Computed values

Formula; Space group; System; Functional; Result
NbTiNO3; P2_1; -; DFT-PBEsol; "calculated density 5.549 g cm⁻³; mean nearest-neighbour distance 1.957 Å; a-axis length 4.877 Å; unit-cell edge length b 4.952 Å; length of lattice vector c 5.106 Å; ∠(a, c) of the conventional cell 100.1 deg"
Ti3SrBa2O9; Cmmm; +2.4% uniaxial strain along [100]; DFT-PBEsol; atomic volume 12.5 Å³/atom
NiAgAsO4; Cmcm; -; DFT-r2SCAN; net spin moment 0.00 μ_B/atom
TiZrHf2O8; C222; +1.5% biaxial strain in the (001) plane; DFT-PBEsol; "E_strained − E_unstrained 3.214 meV/atom; average in-plane normal stress (+ tensile, − compressive) 2.768 GPa"
dicalcium silicate (Ca2SiO4); P6_3mc; -; DFT-r2SCAN; calculated electronic band gap 3.86 eV
lead fluoride (PbF2); -; freestanding sheet; DFT-PBEsol; electron affinity χ 3.55 eV
NbPb2ScO6; Pmm2; -; DFT-PBE; formation energy -2.29 eV per atom
CuPdCo; P-3m1; +1.5% biaxial strain in the (0001) plane, other dimensions held; DFT-PBE; "mean density of states in a window of roughly ±0.2 eV centred on E_F 0.975 states/eV per atom; spin polarization P close to the Fermi level -64.77 %; highest spin moment of any atom 1.788 Bohr magnetons"